First-principles data

Q: What does HSE give for a (110) slab of tetragonal AgRbC₂ in P4/mmm, tetragonal (t_film = 18.9 Å)?
A: The theoretical band gap is 3.57 eV.

Task: estimate the r²SCAN result for a neutral Rh-site vacancy (V_{Rh}) (site 2 of 3) in tetragonal InRh₄Sr₂As₃ in P4̄m2, tetragonal (30-atom host supercell).
Answer: density of states within about 0.4 eV of the Fermi level 0.572 states/eV per atom

Q: What does GGA-PBEsol give for K2NaYCl6 in R-3 (remark: doubtful)?
A: The hole mass (harmonic mean over directions) is 1.254 m_e, the Poisson's ratio (Hill average) is 0.368, the longitudinal speed of sound in a polycrystal is 3.306 km/s, the transverse speed of sound in a polycrystal is 1.510 km/s and the elastic Debye temperature is 165.8 K.

Task: estimate the GGA-PBEsol result for a (100) slab of tetragonal Ni₃Mn in I4/mmm, tetragonal (t_film = 7.0 Å).
Answer: surface energy 2.65 J/m²

Q: What does B1WC give for orthorhombic Al₂GaB₂N₅ in Imm2, orthorhombic?
A: The theoretical widest gap near the Fermi level is 3.946 eV and the theoretical gap between filled and empty levels is 3.946 eV.

Q: What does GGA-PBEsol give for KAg3ZrS4 in P-43m?
A: The mean electronic relative permittivity is 5.060, the long-wavelength refractive index (mean over directions) is 2.249 and the birefringence (extraordinary less ordinary index) is 0.000.

Q: What does LDA give for Na2CdGeO4 in I-4 (remark: doubtful: it includes the strain energy of another functional's geometry)?
A: The energy of formation is -1.82 eV per atom.

Q: What does GGA-PBEsol give for Bi substituting for S (4-fold site) in AgAlS2 in P3m1 (5.56% Bi) (remark: doubtful: the moment doesn't fit the electron count, so bands are partly filled on this k-mesh)?
A: The net spin moment of the cell is 0.704 μB and the largest spin moment on one atom is 0.131 μB.

Q: What does SG4 give for a (001) slab of monoclinic Al₄CuPt in C2/m, monoclinic (t_film = 21.1 Å)?
A: The density of states within about 0.2 eV of the Fermi level is 0.368 states/eV per atom.

Q: What does PBEsol+DMFT give for hexagonal Al₆Zn₂Fe in P6̄2m, hexagonal?
A: The largest lasting moment of a d shell in the paramagnet is 0.169 μB, the largest instantaneous moment of a d shell is 1.611 μB and the mass enhancement of the quasiparticles is 1.095.

Task: estimate the TM result for VCu2Ni in I-4m2.
Answer: density of states within about 0.4 eV of the Fermi level 0.889 states/eV per atom, spin polarisation near the Fermi level 27.07 % and largest spin moment on one atom 0.896 μB

Task: estimate the PET-OMat-S (machine-learned potential) result for a neutral Pt-site vacancy (V_{Pt}) in orthorhombic SnPtS in Pca2₁, orthorhombic (24 atoms per supercell, pure elements as reference).
Answer: defect formation energy 2.69 eV

Q: What does HSE give for a (100) slab of orthorhombic Hg₃STe₂ in Imm2, orthorhombic (t_film = 11.2 Å)?
A: The theoretical smallest direct gap is 1.096 eV.

Q: What does MACE-MPA-0 (machine-learned potential) give for Ti3CN2 in Cmcm?
A: The lowest optical phonon at the zone centre (negative if imaginary) is 212.6 cm⁻¹.

Q: What does HSE give for a neutral Cu-site vacancy (V_{Cu}) (site 1 of 3) in monoclinic Al₅Cu₇Zr in C2, monoclinic (26 atoms per supercell, pure elements as reference) (remark: doubtful: it includes the strain energy of another functional's geometry)?
A: The defect formation energy is 1.60 eV.

Q: What does BEEF-vdW give for a F dopant on a B site (F_{B}) in tetragonal dichromium boride in I4/mcm, tetragonal (1-in-8 replacement) (remark: doubtful: it includes the strain energy of another functional's geometry)?
A: The substitution energy is 3.28 eV.

Task: estimate the r²SCAN result for a (010) slab of monoclinic Hf₃Sc₂YN₆ in C2/m, monoclinic (t_film = 14.4 Å).
Answer: work function 2.59 eV

Q: What does TM give for C-type scandium oxide (remark: doubtful: it includes the strain energy of another functional's geometry)?
A: The energy of formation is -3.63 eV per atom.
When it is measured, the formation enthalpy is -1906.7 kJ/mol (298 K).

Task: estimate the PET-OMat-S (machine-learned potential) result for tetragonal Sn₂ZnHgSb₄ in I4̄, tetragonal.
Answer: shear modulus (Hill average) 15.63 GPa, Young's modulus (Hill average) 40.97 GPa, elastic constant C11 47.23 GPa, elastic constant C12 30.15 GPa, elastic constant C13 30.25 GPa and elastic constant C33 49.33 GPa

Q: What does rev-vdW-DF2 give for 1T-TiSSe in P3m1, trigonal?
A: The mean Fermi velocity is 3.357 10⁵ m/s.

Q: What does HSE give for orthorhombic MgB₂C₂ in Pnnm, orthorhombic?
A: The volume is 9.2 Å³ per atom.

Task: estimate the rVV10 result for a two-dimensional crystal of monoclinic RhBiBr₆ in C2, monoclinic (3 monolayers).
Answer: cleavage energy 0.26 J/m²

Q: What does GGA-PBEsol give for a (100) slab of tetragonal FeCuCa₂O₃Se in P4/nmm, tetragonal (t_film = 3.8 Å)?
A: The net moment is 0.59 μB per atom.

Task: estimate the HSE result for a (001) slab of trirutile Cr₂TeO₆ (t_film = 9.1 Å).
Answer: electron affinity 5.24 eV